{"compound": "TaRh3Zn2", "space_group": "P4/mmm", "method": "r2SCAN meta-GGA", "average QTAIM charge of Ta [e]": 1.53, "average QTAIM charge of Rh [e]": -0.77, "average QTAIM charge of Zn [e]": 0.39}
{"compound": "VRu3Ga2", "space_group": "P4/mmm", "method": "r2SCAN meta-GGA", "mean imaginary dielectric constant ε₂ due to interband transitions at wavelengths of 800 to 2500 nm": 21}
{"compound": "PtS2 (platinum disulfide)", "space_group": "P63mc", "method": "r2SCAN+rVV10", "calculated V(∂Eg^dir/∂V) [eV]": 2.47, "K [GPa]": 32.1}
{"compound": "Ga2S3 (gallium(III) sulfide)", "space_group": "P6122", "method": "r2SCAN with spin–orbit coupling", "valence-band spin splitting Δv [meV]": 0.00, "magnitude of the conduction-band spin splitting [meV]": 0.00}
{"compound": "SrY5Te6", "space_group": "C2/m", "method": "r2SCAN+rVV10", "calculated SOC-corrected band gap [eV]": 0.00}
{"compound": "Rb2CeSe3", "space_group": "C2/m", "method": "r2SCAN+rVV10", "effective hole mass along a direction 20° from the a axis [m_e]": 1.9, "mh* (∥ b) [m_e]": 3.7, "hole mass 20° off the ab-plane normal [m_e]": 6.9}
{"compound": "CoNi2Pt3", "space_group": "Cmmm", "method": "r2SCAN meta-GGA", "Fermi-level density of states [per eV per atom]": 0.94}
{"compound": "C13H9AlBCl6N", "space_group": "P-1", "method": "r2SCAN+rVV10", "electron band mass [m_e]": 4.40}
{"compound": "SrRhSn", "space_group": "P4/nmm", "method": "r2SCAN+rVV10", "electric field gradient Vzz at Sn [×10²¹ V/m²]": -2.51, "Sn quadrupolar asymmetry parameter ηQ": 0.00}
{"compound": "NaPbBr2Cl", "space_group": "Cmcm", "method": "r2SCAN+rVV10", "effective hole mass along the crystallographic c axis [m_e]": 2.0, "hole effective mass along a [m_e]": 3.7, "mh* (∥ b) [m_e]": 4.5}
{"compound": "HfCo4Ag", "space_group": "F-43m", "method": "r2SCAN meta-GGA", "Hf 5d projected DOS at the Fermi level (states/eV per Hf atom)": 0.65, "Co 3d projected DOS at the Fermi level (states/eV per Co atom)": 1.16, "Ag 4d projected DOS at the Fermi level (states/eV per Ag atom)": 0.079}
{"compound": "Mg7Si8O22(O2)", "space_group": "C2/m", "method": "r2SCAN with spin–orbit coupling", "valence-band spin splitting Δv [meV]": 0.00, "valence-band spin-splitting constant [eV Å]": 0.00, "magnitude of the conduction-band spin splitting [meV]": 0.00, "spin-splitting coefficient α for conduction electrons [eV Å]": 0.00}
{"compound": "Sb3O4F", "space_group": "P2/c", "method": "r2SCAN meta-GGA", "Sb 5s electron count per atom (filled states)": 1.5, "occupied Sb 5s band center relative to the valence band maximum [eV]": -6.18, "Sb 5p electron count per atom (filled states)": 1.5, "occupied Sb 5p band center relative to the valence band maximum [eV]": -3.83, "O 2p electron count per atom (filled states)": 5.0, "occupied O 2p band center relative to the valence band maximum [eV]": -3.42}
{"compound": "ordered HgTe0.5Se0.5", "space_group": "P-4m2", "method": "r2SCAN+rVV10", "mean Hg Bader volume [Å^3]": 28.7, "mean Te Bader volume [Å^3]": 38.4, "mean Se Bader volume [Å^3]": 31.5}
{"compound": "Cs4BiH", "space_group": "C2/c", "method": "r2SCAN+rVV10", "magnitude of CQ(H) [MHz]": 0.0029, "highest pure quadrupole resonance frequency of hydrogen [MHz]": 0.0024}
{"compound": "Ca3ZnO4", "space_group": "Pmn21", "method": "r2SCAN meta-GGA", "pressure derivative of the band gap [meV/GPa]": 17.5, "calculated bandgap volume deformation potential αV [eV]": -1.66, "calculated V(∂Eg^dir/∂V) [eV]": -4.00, "K [GPa]": 94.7}